compound  system  theory  remark  shortest bond from adsorbate O to surface Al [Å]  largest change in C-O bond length on adsorption [Å]  largest change in C-H bond length on adsorption [Å]  largest change in O-H bond length on adsorption [Å]
MeOH adsorbed on amorphous Al2O3 with 7.2 F per nm²  adsorbed without dissociation, 0.90/nm²  r2SCAN+rVV10  one small patch, and a learned potential made the glass; the surface is metastable, as it has a lower form  1.93  0.043  -0.010  0.004